Computed values

Formula; System; Theory; Remark; ν_min of the three He modes (host fixed) [cm-1]; Second-highest of the three vibrational frequencies of He in the frozen host [cm-1]; Helium vibrational wavenumber in the fixed host (highest of three modes) [cm-1]
additional He atom in a-Ti35Si22N43; in one cell, at the most stable site, with nearby atoms N 2.47, Ti 2.49, N 2.58, N 2.60, N 2.66, Si 2.69, Si 2.75, N 2.76, N 2.76, Si 2.78, Ti 2.90, Ti 2.97, Ti 3.10, Ti 3.14 Å away; DFT-r2SCAN; a learned potential made the glass; 261; 373; 423